First-principles data

hybrid DFT (HSE06) predicts that the (100) surface of Si3Ge2Sn (space group I-4m2) (6.0 Å film, hydrogen-capped) has an IP of 4.76 eV. HISS gives Hf4CN3 (space group C2/m) a DOS near E_F (about ±0.4 eV) of 0.214 states/eV per atom. HSE12s predicts that the (11-20) face of SrLi2Na2P2 (space group R-3m) (4.4 Å thick film) has a computed E_g (direct) of 1.077 eV. DFT (r2SCAN) gives InAl5Mn2Ba2 (space group I4/mmm) a polycrystalline shear modulus in the Voigt-Reuss-Hill approximation of 47.36 GPa, a VRH Young's modulus of 115.5 GPa, an energy relative to the composition-weighted average of BaMnAl3 and BaMnIn3 in their Pm-3m forms of 32.70 meV atom⁻¹, a Poisson's ratio (Voigt–Reuss–Hill average) of 0.220, a longitudinal acoustic velocity (polycrystalline average) of 5.290 km/s and a transverse sound velocity v_t of the polycrystalline aggregate of 3.170 km/s. hybrid DFT (HSE06) gives a neutral vacancy on the Sn sublattice (site 2 of 3) in Bi3Sn3Cu5Au (space group P3m1) (36-atom simulation cell, with respect to the elemental phases) (remark: doubtful: it includes the strain energy of another functional's geometry) a ΔE_f of 1.22 eV. SOGGA gives a neutral C interstitial in AgGa7 (space group Fm-3m) (32-atom cell) a DOS near E_F (about ±0.4 eV) of 0.389 states/eV per atom. vdW-DF-cx predicts that the (100) face of NiCo2Fe2 (space group I4mm) (7.4 Å thick film) has a net magnetization of 1.84 μB per atom. hybrid DFT (HSE06) gives the (010) face of Ga3Ni2Ca3 (space group C2/m) (6.1 Å thick film) a DOS near E_F (about ±0.2 eV) of 0.393 states/eV per atom.